Calculated properties

aqueous-phase scission of the silicon–oxygen bond in SiF3-OSi(OH)3 (a molecular model for SiO2) by H3PO4, 4 further explicit waters, etchant at 1 mol/L, associative path by LC-ωPBE-D3(BJ)/SMD//B3LYP-D4 (remark: this method missed its lab check; the vibrations don't confirm a saddle) → relative Gibbs energy of transition state 5 (Si–O scission, 25 °C, separated reactants = 0) 38.7 kJ mol⁻¹
aqueous Ge–O bond hydrolysis in the SiGe oxide cluster model Ge(OH)F2-OSiH3, 3 further explicit waters, in pure water, associative path by LC-ωPBE-D3(BJ)/SMD//B3LYP-D4 (remark: this method missed its lab check) → relative Gibbs energy of transition state 5 (Ge–O scission, 25 °C, separated reactants = 0) 17.3 kJ mol⁻¹, Gibbs energy ΔG of the post-reactive complex relative to the reactants at infinite separation (25 °C) 2.9 kJ mol⁻¹